initially clean diamond(100)-(2×1) with symmetric dimers after adsorption of 4.0 Cl atoms per nm², 1.01 nm² surface cell; r²SCAN+rVV10 (remark: from a provisional projection; r2SCAN+rVV10's magnetism here may be an artefact); mean Cl-C ICOHP (added Cl bonded to 1 C): -8.63 eV; mean Cl-C bond order ICOBI (added Cl bonded to 1 C): 0.98